First-principles data

crystal  space group  system  theory  surface energy [J/m²]
Mg2SeTe  P3m1  (11-20) surface, 8.8 Å film  r2SCAN  0.37